Computed values

HISS gives copper at the silicon position in α-quartz silicon dioxide in P3₂21, trigonal (total magnetic moment 4 μB for q = +1 and 3 μB for q = 0) (remark: the same atoms are lower as another defect; a lower electronic state was found; such values missed their lab check) a vertical optical emission energy, conduction band to defect, charge +1 before capture of 6.32 eV, a vertical defect-to-conduction-band transition energy, initial charge 0 of 8.89 eV, a classical (Franck-Condon) emission energy for radiative hole capture at charge 0 of 0.08 eV and a vertical hole photoionization energy of the defect in charge state +1 of 2.65 eV.
HSE06 gives calcium at the silicon position in 4H-silicon carbide (at the k site of Si, total magnetic moment 1 μ_B for q = +1 and 2 μ_B for q = 0) (remark: the spin is unsure; may be a broken-symmetry spin state; such energies were too low in their lab check) a vertical optical emission energy, conduction band to defect, charge +1 before capture of 2.29 eV, a vertical defect-to-conduction-band transition energy, initial charge 0 of 2.94 eV, a classical (Franck-Condon) emission energy for radiative hole capture at charge 0 of 0.20 eV and a vertical hole photoionization energy of the defect in charge state +1 of 0.85 eV.
DD-r2SCAN gives a niobium–vacancy defect pair (Nb_Hf–V_O) in monoclinic hafnia (at the O site with 4 Hf neighbors (average distance 2.20 Å), spin moment 1 μB in the 0 charge state and 2 μB in the -1 charge state) (remark: such values missed their lab check) a vertical optical emission energy, conduction band to defect, charge 0 before capture of 0.78 eV and a vertical defect-to-conduction-band transition energy, initial charge -1 of 2.43 eV.
DD-r2SCAN gives phosphorus at the oxygen position in alpha-aluminum oxide (total magnetic moment 0 μB for q = +1 and 1 μB for q = 0) (remark: a lower electronic state was found; such values missed their lab check) a vertical optical emission energy, conduction band to defect, charge +1 before capture of 2.11 eV, a vertical defect-to-conduction-band transition energy, initial charge 0 of 7.64 eV, a classical (Franck-Condon) emission energy for radiative hole capture at charge 0 of 2.51 eV and a vertical hole photoionization energy of the defect in charge state +1 of 8.04 eV.